Simulation summary

HSE06 on r2SCAN geometries gives an O atom (bonded to 3 In; 3.40 Å from the defect) at interstitial H (charge +1; as a hydroxyl; nearest metals Zn at 2.4 Å, In at 2.7 Å, In at 2.9 Å, Zn at 2.9 Å and In at 2.9 Å) in InGaZnO₄ with an amorphous structure (remark: such values missed their lab check; a learned potential made the glass; includes a lasting rearrangement of the glass) a C_Q (e²qQ/h) of ¹⁷O of 3.58 MHz.